Computed values

We ran DFT-r2SCAN on VNb intermetallic (P2₁/m) and found that its density of states within about 0.2 eV of the Fermi level is 1.469 states/eV per atom and its mean Fermi velocity is 3.289 10⁵ m/s.

We ran DFT-PBEsol on D03 Fe3Ga (Fm-3m) and found that its magnetic moment is 1.5 μB per atom.

When lanthanum tantalum oxide (La₃TaO₇) (Cmmm) (+0.5% biaxial strain in the (001) plane) is calculated with DFT-PBE, the volume is 16 Å³ per atom.

We ran rev-vdW-DF2 on zirconium ditelluride (P-3m1) (+3% biaxial strain in the (0001) plane) and found that its density of states within about 0.2 eV of the Fermi level is 0.288 states/eV per atom and its mean Fermi velocity is 4.378 10⁵ m/s.